## Sc₃Ru₂Ag in No. 123
DFT-r2SCAN results
Sc 3d partial density of states at the Fermi level per eV per Sc atom: 0.46
Ru 4d partial density of states at the Fermi level per eV per Ru atom: 0.25
Ag 4d partial density of states at the Fermi level per eV per Ag atom: 0.060

## Mo₁₀Si₅P in No. 97
DFT-r2SCAN results
Mo 4d partial density of states at the Fermi level per eV per Mo atom: 0.91
Si 3p partial density of states at the Fermi level per eV per Si atom: 0.086
P 3p partial density of states at the Fermi level per eV per P atom: 0.093

## Ba2AgBiO6 in Fm-3m
DFT-r2SCAN results
Ag 4d partial density of states at the Fermi level per eV per Ag atom: 0.78
Ba 5d partial density of states at the Fermi level per eV per Ba atom: 0.004
Bi 6s partial density of states at the Fermi level per eV per Bi atom: 0.014
Bi 6p partial density of states at the Fermi level per eV per Bi atom: 0.084
O 2p partial density of states at the Fermi level per eV per O atom: 0.25

## ScMg₂Au₈ in No. 12
DFT-r2SCAN results
Sc 3d partial density of states at the Fermi level per eV per Sc atom: 0.58
Au 5d partial density of states at the Fermi level per eV per Au atom: 0.061

## Hf₃TiC₂As₂ in No. 156
DFT-r2SCAN results
Hf 5d partial density of states at the Fermi level per eV per Hf atom: 0.71
Ti 3d partial density of states at the Fermi level per eV per Ti atom: 1.19
C 2p partial density of states at the Fermi level per eV per C atom: 0.11
As 4s partial density of states at the Fermi level per eV per As atom: 0.012
As 4p partial density of states at the Fermi level per eV per As atom: 0.27

## Ba₈Rh₃RuO₁₆ in No. 139
DFT-r2SCAN results
Ba 5d partial density of states at the Fermi level per eV per Ba atom: 0.037
Rh 4d partial density of states at the Fermi level per eV per Rh atom: 1.30
Ru 4d partial density of states at the Fermi level per eV per Ru atom: 0.24
O 2p partial density of states at the Fermi level per eV per O atom: 0.20

## Am2MoN4 in Fddd
DFT-r2SCAN results
Am 6d partial density of states at the Fermi level per eV per Am atom: 0.069
Am 5f partial density of states at the Fermi level per eV per Am atom: 1.39
Mo 4d partial density of states at the Fermi level per eV per Mo atom: 0.10
N 2p partial density of states at the Fermi level per eV per N atom: 0.15

## Y₃Ir₂PdIn₂Sn in No. 38
DFT-r2SCAN results
Sn 5p partial density of states at the Fermi level per eV per Sn atom: 0.61

## Zr₂Co₃Si₄ in No. 64
DFT-r2SCAN results
Zr 4d partial density of states at the Fermi level per eV per Zr atom: 0.60
Co 3d partial density of states at the Fermi level per eV per Co atom: 0.66
Si 3p partial density of states at the Fermi level per eV per Si atom: 0.16

## NiCu₃ in No. 139
DFT-r2SCAN results
Ni 3d partial density of states at the Fermi level per eV per Ni atom: 0.68
Cu 3d partial density of states at the Fermi level per eV per Cu atom: 0.13

## FePd₆ in No. 12
DFT-r2SCAN results
Fe 3d partial density of states at the Fermi level per eV per Fe atom: 0.49
Pd 4d partial density of states at the Fermi level per eV per Pd atom: 0.67

## WNi₁₅Al₄ in No. 123
DFT-r2SCAN results
W 5d partial density of states at the Fermi level per eV per W atom: 0.46
Ni 3d partial density of states at the Fermi level per eV per Ni atom: 0.45
Al 3p partial density of states at the Fermi level per eV per Al atom: 0.14

## La₈InBi₅ in No. 82
r2SCAN+rVV10 results
La 5d partial density of states at the Fermi level per eV per La atom: 1.07
La 4f partial density of states at the Fermi level per eV per La atom: 0.10
In 5s partial density of states at the Fermi level per eV per In atom: 0.009
In 5p partial density of states at the Fermi level per eV per In atom: 0.30
Bi 6s partial density of states at the Fermi level per eV per Bi atom: 0.009
Bi 6p partial density of states at the Fermi level per eV per Bi atom: 0.13

## MgFe4Rh5 in P4/mmm
DFT-r2SCAN results
Fe 3d partial density of states at the Fermi level per eV per Fe atom: 0.71
Rh 4d partial density of states at the Fermi level per eV per Rh atom: 0.18

## LaRhAsN in No. 129
DFT-r2SCAN results
La 5d partial density of states at the Fermi level per eV per La atom: 0.37
La 4f partial density of states at the Fermi level per eV per La atom: 0.076
Rh 4d partial density of states at the Fermi level per eV per Rh atom: 0.72
As 4s partial density of states at the Fermi level per eV per As atom: 0.019
As 4p partial density of states at the Fermi level per eV per As atom: 0.19
N 2p partial density of states at the Fermi level per eV per N atom: 0.061

## Sc₃Rh₂Al in No. 123
DFT-r2SCAN results
Sc 3d partial density of states at the Fermi level per eV per Sc atom: 0.39
Rh 4d partial density of states at the Fermi level per eV per Rh atom: 0.41
Al 3p partial density of states at the Fermi level per eV per Al atom: 0.24

## Ba₆Ga₂I₃Br in No. 12
r2SCAN+rVV10 results
Ba 5d partial density of states at the Fermi level per eV per Ba atom: 0.47
Ga 4s partial density of states at the Fermi level per eV per Ga atom: 0.004
Ga 4p partial density of states at the Fermi level per eV per Ga atom: 0.75
I 5p partial density of states at the Fermi level per eV per I atom: 0.017
Br 4p partial density of states at the Fermi level per eV per Br atom: 0.012

## KCo2S2 in I4/mmm
DFT-r2SCAN results
Co 3d partial density of states at the Fermi level per eV per Co atom: 0.86
S 3p partial density of states at the Fermi level per eV per S atom: 0.035

## HfPd₆Au in No. 123
DFT-r2SCAN results
Hf 5d partial density of states at the Fermi level per eV per Hf atom: 0.26
Pd 4d partial density of states at the Fermi level per eV per Pd atom: 0.57
Au 5d partial density of states at the Fermi level per eV per Au atom: 0.17

## Ba₃Bi₂ScO₉ in No. 164
DFT-r2SCAN results
Ba 5d partial density of states at the Fermi level per eV per Ba atom: 0.001
Bi 6s partial density of states at the Fermi level per eV per Bi atom: 0.28
Bi 6p partial density of states at the Fermi level per eV per Bi atom: 0.037
Sc 3d partial density of states at the Fermi level per eV per Sc atom: 0.14
O 2p partial density of states at the Fermi level per eV per O atom: 0.13

## Cr₃C₂ in No. 63
DFT-r2SCAN results
Cr 3d partial density of states at the Fermi level per eV per Cr atom: 0.60
C 2p partial density of states at the Fermi level per eV per C atom: 0.057

## La₄GeSi₃ in No. 25
DFT-r2SCAN results
La 5d partial density of states at the Fermi level per eV per La atom: 0.63
La 4f partial density of states at the Fermi level per eV per La atom: 0.075
Ge 4s partial density of states at the Fermi level per eV per Ge atom: 0.019
Ge 4p partial density of states at the Fermi level per eV per Ge atom: 0.15
Si 3p partial density of states at the Fermi level per eV per Si atom: 0.16

## YHf₄Ir₅ in No. 123
DFT-r2SCAN results
Y 4d partial density of states at the Fermi level per eV per Y atom: 0.40
Hf 5d partial density of states at the Fermi level per eV per Hf atom: 0.42
Ir 5d partial density of states at the Fermi level per eV per Ir atom: 0.60

## Y₃Ir₂PdIn₃ in No. 189
DFT-r2SCAN results
Y 4d partial density of states at the Fermi level per eV per Y atom: 0.65
Ir 5d partial density of states at the Fermi level per eV per Ir atom: 0.43
Pd 4d partial density of states at the Fermi level per eV per Pd atom: 0.20
In 5s partial density of states at the Fermi level per eV per In atom: 0.036
In 5p partial density of states at the Fermi level per eV per In atom: 0.57